Computed values

We ran RPBE//r2SCAN+rVV10 on the reaction Zr(NMe2)* + 3 F* → Zr vacancy + ZrF3(NMe2)(g) at a top Zr atom (originally bonded to already come out onto the surface, 6.4 Å from its site, and has 6 F) on fluorinated ($\bar{1}$11) facet of m-ZrO$_{2}$ carrying 18.0 F per square nanometre (on a reconstructed surface, cell area 1.33 nm²) (remark: not checked against measurements; includes a rearrangement of the surface; the surface has many rebuilt forms, and lower ones may exist; the surface is metastable, as it has a lower form) and found that its etch product desorption energy is 0.38 eV.